Calculated properties

[SOGGA] Mn₂NiPt₆ (Fmmm, #69) (remark: not the ground state; doubtful: it includes the strain energy of another functional's geometry): formation energy = -0.2 eV/atom
[HSEsol] Cr₄CuInSe₈ (I4̄m2, #119), As_Se center (next to 3 Cr and 1 Cu), 1 of 16 replaced: net spin moment of the cell = 22.93 μB, largest spin moment on one atom = 3.099 μB